1. gallium mononitride, manganese substitutional on gallium, +2 charge state with 2 unpaired e⁻: r²SCAN distance of the manganese atom from its nominal lattice position 0.01 Å